Simulation summary

Q: What does HSE06 give for an Ga2Al-coordinated Se replacing an N dangling-bond atom near the Si<sub>3</sub>N<sub>4</sub>/Al<sub>0.25</sub>Ga<sub>0.75</sub>N interface on the polar faces of Al<sub>0.25</sub>Ga<sub>0.75</sub>N (in the Al<sub>0.25</sub>Ga<sub>0.75</sub>N, 1.1 Å away from interface 2 with Si<sub>3</sub>N<sub>4</sub>, nitrogen face (000-1)) (remark: one site in one model; one charge is only metastable; includes a wider rearrangement of the stack; the carrier is trapped on other atoms nearby; this method missed its lab check)?
A: The E<sub>t</sub> − E<sub>v</sub> (0/-1), Al<sub>0.25</sub>Ga<sub>0.75</sub>N is 4.49 eV and the E<sub>t</sub> − E<sub>v</sub> (0/-2), Al<sub>0.25</sub>Ga<sub>0.75</sub>N is 4.05 eV.

Task: estimate the r²SCAN result for the N_O centre near the interface of Al<sub>2</sub>O<sub>3</sub>-capped Al<sub>0.25</sub>Ga<sub>0.75</sub>N(0001) (Ga-face (0001) Al<sub>0.25</sub>Ga<sub>0.75</sub>N against a-Al<sub>2</sub>O<sub>3</sub>, interface 1, 1.0 Å into the amorphous side, local environment 2 Al + 1 Ga) (remark: one site in one model; a metastable level in HSE06; the glass itself may hold the carrier; not converged with the cell's size; the same calculation in HSE06 missed its lab check).
Answer: E<sub>t</sub> − E<sub>v</sub> (+1/0), Al<sub>0.25</sub>Ga<sub>0.75</sub>N 0.09 eV